## Sn₃S₄Se₂, ultrathin sheet, +1.5% biaxial strain in its plane
HSE06@PBE results
computed energy band gap: 1.8 eV

## Pb₂AuZr (P4/nmm, tetragonal)
DFT (PBE) results
computed energy band gap: 0.0 eV

## Ge₂STe (Cm, monoclinic)
PBE0 results
computed energy band gap: 1.3 eV

## zinc-blende ZnS
GW (G0W0@PBEsol) results
computed energy band gap: 3.1 eV
expt.: band gap = 3.7 eV (sphalerite, 0 K)

## GaInSeTe (Ima2, orthorhombic)
HSE06 hybrid DFT results
computed energy band gap: 0.9 eV

## NbCsSe₃ (Pm3̄m, cubic)
vdW-DF-cx results
computed energy band gap: 0.0 eV

## MgGeC2N4 (C2/m)
HSE06@PBE results
computed energy band gap: 1.6 eV

## NbTaNa₂O₆ (R3, rhombohedral)
HSE06@PBE results
computed energy band gap: 4.5 eV